First-principles data

1. cubic lanthanum(III) oxide, Sr_La (site 1 of 2), 1 out of 16: PBEsol+D3 (remark: doubtful) net spin magnetization integrated over the cell 0.434 Bohr magnetons, maximum local spin moment 0.043 Bohr magnetons
2. Ca₃STe₂ (space group P3̄m1, trigonal), neutral Liᵢ, supercell of 24 atoms: GGA-PBEsol (remark: doubtful: the moment doesn't fit the electron count, so bands are partly filled on this k-mesh) net spin magnetization integrated over the cell 0.649 Bohr magnetons, maximum local spin moment 0.024 Bohr magnetons
3. K2H2FeOF5 (space group C2/c), Ca substituting for K, 1 in 8: WC net spin magnetization integrated over the cell 19 Bohr magnetons, maximum local spin moment 4.050 Bohr magnetons
4. Co4B6O13 (space group I-43m), Cu substituting for Co, 1 in 8: r²SCAN (remark: not the ground state) net spin magnetization integrated over the cell 22 Bohr magnetons, maximum local spin moment 2.618 Bohr magnetons